First-principles data

Compound; System; Functional; Remark; Result
SiO2(101) surface in the α-cristobalite phase with a silanol number of 4.9 OH/nm² (single silanols); "etch step (*NH)2(*O)SiF + HCl(g) → (*NH)2SiClF + *OH (HCl breaking the Si-O back bond; NH in place of two of the site's O neighbours), 1.63 nm² surface cell"; HSE06-D3(BJ)//r²SCAN+rVV10 with a ωB97M-V cluster correction; r2SCAN+rVV10 missed its lab check on barriers; "activation energy from the adsorbed state 2.02 eV; relative TS energy (separated reactants = 0) 1.54 eV; back-reaction barrier 1.09 eV"
β-Si3N4(0001) with 6.0 OH and 6.0 NH per nm²; reaction Ru(cymene)(chd) → Ru(cymene)* + chd (Ru(cymene)(chd) = (1,3-cyclohexadiene)(p-cymene)ruthenium), 1.50 nm² cell; r²SCAN+rVV10; "this method missed its lab check on barriers; a lower path may exist; from a constrained structure, not a true saddle; the slab has a lower form"; "activation barrier from the adsorbed state 3.43 eV; E_TS − E(separated reactants) 2.55 eV"
dimer-reconstructed Si(100)-(2×1) surface with each dimer atom capped by one Cl; "etch step Cl2(g) → Cl (held as an anion, near the surface but with no covalent bond to it) + Cl (on a further Si and a further Si), with the surface's Si-Si parted (the first reaction of Cl2 near the Si-Si back bond of (*Si)SiCl3; once the site has reacted with 2 Cl2), 1.18 nm² surface cell"; r²SCAN+rVV10; "this method missed its lab check on barriers; a higher saddle may lie on the way; another bond may react more easily; includes the strain of a crowded layer"; "activation energy from the adsorbed state 0.89 eV; transition-state energy vs. reactants at infinite separation 0.69 eV; transition-state energy relative to the final state, E_TS − E_FS 0.33 eV; largest cumulative energy rise between any state and a later one on the reaction pathway 0.89 eV"
clean TiN(100); "reaction MoO2Cl2 → MoO2Cl* + Cl* at a full inhibitor layer of pivalic acid (bound by tBuCOOH → C5H9O2* + ½ H2; 3.9 per nm²), 1.78 nm² supercell"; rev-vdW-DF2//r²SCAN+rVV10; "not checked against measurements; its electronic state is in doubt; the adsorbed precursor is ionized, so this holds only at about one per cell; the reference layer relaxed to a lower form"; activation barrier from the adsorbed state 2.12 eV